| compound | space group | case | theory | RPA-corrected E_f(V_X) for the most electronegative element X [eV] |
|---|---|---|---|---|
| BaTa₂O₆ | P-31m | Vac_{O}⁰ center | r2SCAN with the RPA's correction | 6.22 |